Compound  Case  Theory  Remark  Initial-state O 1s binding-energy shift (relative to its element's mean in the defect-free film) [eV]  Initial-state O 1s binding-energy shift (relative to the same atom without the defect) [eV]
amorphous indium zinc oxide with an atomic In:Zn ratio of 1:2  O atom (bonded to 3 In and 1 Zn; 3.22 Å from the defect) at an O vacancy (charge 0; the missing O was bonded to 3 In and 1 Zn; nearest metals In at 1.2 Å, Zn at 2.1 Å, In at 2.3 Å, In at 3.1 Å and In at 3.2 Å)  r2SCAN  not checked against measurements; a learned potential made the glass; the structure isn't a minimum in HSE06; with the core hole its sign may differ  0.52  0.24
glassy InGaZnO4  O atom (bonded to 2 In and 1 Ga; 2.78 Å from the defect) at interstitial H (charge -1; as H on metal; nearest metals Ga at 1.6 Å, In at 2.1 Å, In at 2.7 Å, Zn at 3.3 Å and In at 3.4 Å)  r2SCAN  not checked against measurements; a learned potential made the glass; usually not the lowest form at this charge; without the cell's charged background, about 0.2 eV higher per unit of positive charge; with the core hole its sign may differ  -0.14  0.02
amorphous In-Ga oxide (In:Ga = 1:5)  O atom (bonded to 1 In and 2 Ga; 2.70 Å from the defect) at interstitial H (charge -1; as H on metal; nearest metals Ga at 1.7 Å, Ga at 1.8 Å, Ga at 2.3 Å, Ga at 2.8 Å and In at 3.3 Å)  r2SCAN  not checked against measurements; a learned potential made the glass; usually not the lowest form at this charge; without the cell's charged background, about 0.2 eV higher per unit of positive charge; with the core hole its sign may differ  -0.27  -0.36
In-Ga-Zn oxide (amorphous, 2:1:3 metal atomic ratio)  O atom (bonded to 1 Ga and 2 Zn; 2.79 Å from the defect) at an O vacancy holding two H (charge +2; as one H on metal and a hydroxyl; the missing O was bonded to 1 In and 3 Zn; nearest metals Zn at 1.7 Å, Zn at 2.2 Å, Zn at 2.2 Å, In at 2.5 Å and Zn at 3.0 Å)  r2SCAN  not checked against measurements; a learned potential made the glass; without the cell's charged background, about 0.2 eV higher per unit of positive charge; with the core hole its sign may differ  0.22  -0.15
In-Ga-Zn oxide (amorphous, 2:2:1 metal atomic ratio)  O atom (bonded to 2 Ga and 1 Zn; 2.99 Å from the defect) at interstitial H (charge -1; as a hydroxyl; nearest metals Ga at 2.6 Å, In at 2.6 Å, Ga at 2.6 Å, In at 2.7 Å and Ga at 3.1 Å)  r2SCAN  not checked against measurements; a learned potential made the glass; it may ionize in a larger cell; metals trap two of the electrons, and in HSE06 such forms are almost never as stable as charge +1; without the cell's charged background, about 0.2 eV higher per unit of positive charge; with the core hole its sign may differ  0.65  0.26
In-Ga-Zn oxide (amorphous, 4:1:1 metal atomic ratio)  O atom (bonded to 3 In; 3.35 Å from the defect) at an O vacancy holding one H (charge -1; as H on metal; the missing O was bonded to 3 In and 1 Ga; nearest metals In at 1.6 Å, In at 1.7 Å, In at 2.5 Å, In at 3.3 Å and In at 3.4 Å)  r2SCAN  not checked against measurements; a learned potential made the glass; it may ionize in a larger cell; metals trap two of the electrons, and in HSE06 such forms are almost never as stable as charge +1; without the cell's charged background, about 0.2 eV higher per unit of positive charge; with the core hole its sign may differ  -0.35  -0.06
In-Ga-Zn oxide (amorphous, 1:3:2 metal atomic ratio)  O atom (bonded to 1 In, 2 Ga and 1 Zn; 3.82 Å from the defect) at interstitial H (charge +1; as a hydroxyl; nearest metals Ga at 2.4 Å, Zn at 2.6 Å, In at 2.6 Å, Ga at 2.7 Å and Zn at 2.9 Å)  r2SCAN  not checked against measurements; a learned potential made the glass; without the cell's charged background, about 0.2 eV higher per unit of positive charge; with the core hole its sign may differ  0.33  0.07
amorphous indium gallium oxide with an atomic In:Ga ratio of 3:1  O atom (bonded to 2 In and 1 Ga; 2.56 Å from the defect) at an O vacancy holding one H (charge +1; as H on metal; the missing O was bonded to 2 In and 2 Ga; nearest metals Ga at 2.0 Å, In at 2.1 Å, Ga at 2.3 Å, In at 2.7 Å and Ga at 3.3 Å)  r2SCAN  not checked against measurements; a learned potential made the glass; without the cell's charged background, about 0.2 eV higher per unit of positive charge; with the core hole its sign may differ  0.26  0.42
In-Ga-Zn oxide (amorphous, 3:1:2 metal atomic ratio)  O atom (bonded to 2 In and 2 Zn; 3.02 Å from the defect) at an O vacancy (charge 0; the missing O was bonded to 3 In and 1 Zn; nearest metals Zn at 1.5 Å, In at 2.0 Å, In at 2.4 Å, In at 2.7 Å and In at 3.4 Å)  r2SCAN  not checked against measurements; a learned potential made the glass; includes a lasting rearrangement of the glass; with the core hole its sign may differ  0.23  -0.23
amorphous indium zinc oxide with an atomic In:Zn ratio of 1:5  O atom (bonded to 4 Zn; 3.43 Å from the defect) at interstitial H (charge -1; as H on metal; nearest metals Zn at 1.6 Å, Zn at 1.7 Å, Zn at 2.7 Å, Zn at 2.8 Å and In at 2.8 Å)  r2SCAN  not checked against measurements; a learned potential made the glass; usually not the lowest form at this charge; without the cell's charged background, about 0.2 eV higher per unit of positive charge; with the core hole its sign may differ  0.28  0.11
amorphous In2O3  O atom (bonded to 3 In; 3.32 Å from the defect) at an O vacancy holding one H (charge -1; as H on metal; the missing O was bonded to 3 In; nearest metals In at 1.4 Å, In at 1.9 Å, In at 2.3 Å, In at 3.1 Å and In at 3.8 Å)  r2SCAN  not checked against measurements; a learned potential made the glass; metals trap two of the electrons, and in HSE06 such forms are almost never as stable as charge +1; without the cell's charged background, about 0.2 eV higher per unit of positive charge; with the core hole its sign may differ  -0.27  -0.04
In-Ga-Zn oxide (amorphous, 4:2:3 metal atomic ratio)  O atom (bonded to 2 In and 2 Zn; 2.86 Å from the defect) at an O vacancy holding one H (charge -1; as H on metal; the missing O was bonded to 2 In and 1 Ga; nearest metals In at 1.9 Å, In at 2.1 Å, Ga at 2.9 Å, In at 3.1 Å and Ga at 3.2 Å)  r2SCAN  not checked against measurements; a learned potential made the glass; it may ionize in a larger cell; metals trap two of the electrons, and in HSE06 such forms are almost never as stable as charge +1; includes a lasting rearrangement of the glass; without the cell's charged background, about 0.2 eV higher per unit of positive charge; with the core hole its sign may differ  -0.07  0.07
amorphous indium gallium oxide with an atomic In:Ga ratio of 2:1  O atom (bonded to 1 In and 2 Ga; 3.30 Å from the defect) at an O vacancy holding two H (charge +2; as one H on metal and a hydroxyl; the missing O was bonded to 4 In; nearest metals In at 2.1 Å, In at 2.2 Å, In at 2.3 Å, In at 2.6 Å and In at 3.6 Å)  r2SCAN  not checked against measurements; a learned potential made the glass; without the cell's charged background, about 0.2 eV higher per unit of positive charge; with the core hole its sign may differ  -0.68  0.06
amorphous gallium zinc oxide with an atomic Ga:Zn ratio of 2:1  O atom (bonded to 3 Ga; 3.11 Å from the defect) at an O vacancy (charge +2; the missing O was bonded to 1 Ga and 2 Zn; nearest metals Ga at 1.9 Å, Zn at 2.9 Å, Ga at 2.9 Å, Zn at 3.0 Å and Zn at 3.1 Å)  r2SCAN  not checked against measurements; a learned potential made the glass; without the cell's charged background, about 0.2 eV higher per unit of positive charge; with the core hole its sign may differ  -0.16  0.47
amorphous In-Ga oxide (In:Ga = 1:1)  O atom (neighbours In at 2.09 Å (which has 6 O), In at 2.11 Å (6 O), In at 2.24 Å (5 O), In at 2.26 Å (6 O); 3.19 Å from the defect) at an O vacancy (charge +2; the missing O was bonded to 1 In and 2 Ga; nearest metals Ga at 1.9 Å, In at 2.5 Å, Ga at 2.7 Å, In at 3.4 Å and Ga at 3.5 Å)  r2SCAN  not checked against measurements; a learned potential made the glass; includes a lasting rearrangement of the glass; without the cell's charged background, about 0.2 eV higher per unit of positive charge; with the core hole its sign may differ  0.25  0.62
In-Ga-Zn oxide (amorphous, 2:3:1 metal atomic ratio)  O atom (bonded to 2 In and 2 Ga; 3.76 Å from the defect) at an O vacancy holding one H (charge +1; as H on metal; the missing O was bonded to 2 In and 1 Ga; nearest metals Ga at 1.7 Å, In at 2.1 Å, In at 3.3 Å, In at 3.5 Å and Ga at 3.6 Å)  r2SCAN  not checked against measurements; a learned potential made the glass; without the cell's charged background, about 0.2 eV higher per unit of positive charge; with the core hole its sign may differ  0.22  0.00